DFT results

crystal & symmetry & case & functional & remark & result \\
\hline
I4Tl2Zn & #4 & neutral missing Zn atom, supercell of 28 atoms & DD-RSH-CAM & - & theoretical largest energy gap near the Fermi level 2.215 eV; theoretical HOMO-LUMO energy gap ΔE_HL 2.011 eV \\
Be2CuGaSe4 & #121 & - & HSE & - & V/N 19 Å^3/atom \\
GaSn2Sb & I-42d & - & GGA-PBEsol & without LO-TO splitting & maximum zone-center phonon frequency (no LO-TO splitting) 223 cm-1 \\
luzonite AsCu3S4 & - & Cd substituting for As, 1/4 substitution & r²SCAN & - & lattice constant a 5.262 Å; c-axis length 10.62 Å; average distance from the dopant site to its 4 nearest neighbors 2.472 Å; relative change in volume per atom 1.454 % \\
Al2CeZn2 & #139 & Ag substituting for Zn, 1/10 substitution & GGA-PBEsol & doubtful & degree of spin polarisation around E_F 48.34 %; total magnetization of the cell 3.089 μB \\
AlCNNb & #156 & - & HSE & - & N(E) within ~0.4 eV of E_F 0.131 states/eV per atom \\
Al2LaPd5(100) surface & #139 & 6.2-Å-thick slab & PET-MAD-S 1.6 (machine-learned potential) & - & surface energy 1.5 J/m² \\
Al3Ru6TaTi2 & #164 & neutral Ti-on-Al antisite (site 1 of 2), supercell size: 36 atoms, reference: pure elements & GGA-PBEsol & - & defect formation enthalpy ΔH_f -0.2 eV \\